DFT results

1. LiCoPO₄F (P1̄): HSE06 computed minimum direct energy gap 2.90 eV
2. Ir₅Nb (Cmmm): r²SCAN Fermi-level DOS projected onto Nb 4d orbitals (per eV per Nb atom) 0.21, Fermi-level DOS projected onto Ir 5d orbitals (per eV per Ir atom) 0.58
3. Cr₃W₄ (P6/mmm): r²SCAN distance between nearest chromium atoms 2.39 Å, distance between nearest tungsten atoms 2.46 Å
4. Na3Np2HfS6 (C2/m): r²SCAN average atomic basin volume of sodium from Bader analysis 9.2 Å^3, average atomic basin volume of neptunium from Bader analysis 21.0 Å^3, average atomic basin volume of hafnium from Bader analysis 13.2 Å^3, average atomic basin volume of sulfur from Bader analysis 30.7 Å^3
5. tritin tetraoxide (P2₁/c): r2SCAN+rVV10 compression modulus 42 GPa
6. Sc6GaSn2 (P-62m): r²SCAN magnetisation μ_0M 0.29 T, spin polarization ratio at the Fermi level 87 %
7. PdIrHf₄ (P4/mcc): r²SCAN per-atom electron population of the occupied Hf(5d) states 3.0, hafnium 5d band centre (filled states only, Fermi level at zero) -1.93 eV, per-atom electron population of the occupied Ir(5d) states 7.9, iridium 5d band centre (filled states only, Fermi level at zero) -3.64 eV, per-atom electron population of the occupied Pd(4d) states 9.1, palladium 4d band centre (filled states only, Fermi level at zero) -4.13 eV
8. Co₅LaP₃ (Cmcm): r²SCAN m(La) -0.07 μB
9. TlAl₃B₄O₁₂ (R32): r²SCAN average atomic basin volume of thallium from Bader analysis 15.0 Å^3, average atomic basin volume of aluminum from Bader analysis 3.2 Å^3, average atomic basin volume of boron from Bader analysis 1.4 Å^3, average atomic basin volume of oxygen from Bader analysis 12.4 Å^3
10. HgGdKTe₃ (Cmcm): r2SCAN+rVV10 shifted to the HSE06 gap long-wavelength refractive index 2.77, clamped-ion dielectric permittivity ε(∞) 7.67, index of refraction at 589 nm 3.24, static electronic birefringence 0.183, double refraction for 589 nm light 0.314, photon energy at which the direct absorption coefficient reaches 1 μm⁻¹ 1.85 eV
11. Fr₂GeTe₃O₁₂ (R3̄m): r²SCAN ΔE(VB1–VB2) 0.06 eV
12. Ga₄NiHo (Cmcm): r²SCAN d_NN(Ni–Ga) 2.32 Å, distance between nearest gallium atoms 2.59 Å, d_NN(Ho–Ga) 2.86 Å
13. CdAgKSe₂ (Cmme): r2SCAN+rVV10 computed minimum direct energy gap 1.89 eV
14. InBi2 (I4/mmm): r2SCAN+rVV10 per-atom electron population of the occupied In(5s) states 1.4, indium 5s band centre (filled states only, Fermi level at zero) -4.83 eV, per-atom electron population of the occupied In(5p) states 1.8, per-atom electron population of the occupied Bi(6s) states 1.8, bismuth 6s band centre (filled states only, Fermi level at zero) -10.69 eV, per-atom electron population of the occupied Bi(6p) states 3.0
15. manganese(II) tantalate (P4₂/mnm): r2SCAN+U d_NN(Ta–O) 1.98 Å, d_NN(Mn–O) 2.13 Å
16. GaRh₂La₅ (I4/mcm): r²SCAN d_NN(La–Rh) 2.97 Å, d_NN(La–Ga) 3.37 Å
17. PbCa₃Te₄ (Cmmm): r2SCAN+rVV10 E_form -1.6 eV atom⁻¹
18. Rb2IrBr2F4 (I4/mmm): r²SCAN d_NN(Ir–F) 1.94 Å, d_NN(Ir–Br) 2.48 Å, d_NN(Rb–F) 3.29 Å
19. Ga₃Mo₄V₂C₃ (C2/c): r²SCAN per-atom electron population of the occupied V(3d) states 3.9, vanadium 3d band centre (filled states only, Fermi level at zero) -2.73 eV, per-atom electron population of the occupied Mo(4d) states 5.2, molybdenum 4d band centre (filled states only, Fermi level at zero) -3.52 eV, per-atom electron population of the occupied Ga(4s) states 1.1, gallium 4s band centre (filled states only, Fermi level at zero) -6.91 eV
20. Ga₂₉Mn₆ (P1̄): r²SCAN computed energy gap 0.0 eV
21. Ni₁₄FeSi (P4/mmm): r²SCAN density of states at the Fermi level 1.14 per eV per atom
22. Ga₂Mg₂CaBa (P3̄m1): r²SCAN (remark: metallic, and in good metals electrons carry most of the heat) B/G 1.42, longitudinal acoustic velocity 4.31 km/s, transverse sound velocity 2.60 km/s, average sound velocity 2.87 km/s, Debye temp. 281 K, glass limit of κ_lat 0.57 W/(m·K)
23. Ni₁₂DyB₆ (R3̄m): r²SCAN interband contribution to ε_2 at 0.5 eV 89, interband contribution to ε_2 at 0.75 eV 60, interband contribution to ε_2 at 1 eV 38, interband contribution to ε_2 at 1.25 eV 29, interband contribution to ε_2 at 1.5 eV 24, interband contribution to ε_2 at 2 eV 16
24. PdNiF₆ (Fm3̄m): r2SCAN+U cell volume per atom 15 Å³ per atom
25. Mg6Rh2Cu (P42/mnm): r²SCAN d_NN(Mg–Cu) 2.62 Å, d_NN(Mg–Rh) 2.75 Å
26. InSe₃ (P1): r2SCAN+rVV10 first-order pressure coefficient of the electronic gap -21.1 meV/GPa, computed band gap volume deformation potential 0.39 eV, computed a_V (lowest direct gap) 0.14 eV, bulk modulus 18.3 GPa
27. AlInCu₂Se₂S₂ (P1): r²SCAN average QTAIM charge of Cu 0.48 e, average QTAIM charge of In 1.22 e, average QTAIM charge of Al 2.27 e, average QTAIM charge of Se -1.05 e, average QTAIM charge of S -1.18 e
28. Co₂Sc₃Si₇ (Cmmm): r²SCAN cell volume per atom 15 Å³ per atom
29. LaMg5Cu2 (Immm): r²SCAN d_NN(Mg–Cu) 2.65 Å, d_NN(La–Cu) 3.22 Å
30. HfCu₂RbCl₈ (P1̄): r2SCAN+U+rVV10 E_form -1.6 eV atom⁻¹
31. Ag₄As (I4/m): r²SCAN per-atom electron population of the occupied Ag(4d) states 9.9, silver 4d band centre (filled states only, Fermi level at zero) -4.81 eV, per-atom electron population of the occupied As(4s) states 1.9, arsenic 4s band centre (filled states only, Fermi level at zero) -10.86 eV, per-atom electron population of the occupied As(4p) states 3.9, arsenic 4p band centre (filled states only, Fermi level at zero) -3.47 eV
32. Mg8AuAl2 (Immm): r²SCAN (remark: metallic, and in good metals electrons carry most of the heat) B/G 2.28, longitudinal acoustic velocity 4.94 km/s, transverse sound velocity 2.60 km/s, average sound velocity 2.90 km/s, Debye temp. 316 K, glass limit of κ_lat 0.75 W/(m·K)